Crystal, Symmetry, Case, Method, Electron affinity [eV]
(11-20) LiMgH3 surface, "R3c, No. 161", 5.0-Å-thick slab, PBE+D3, 2.23
(100) Ge4Si surface, "C2/m, No. 12", 17.2 Å layer with hydrogen surface passivation, HSE06@PBE, 3.45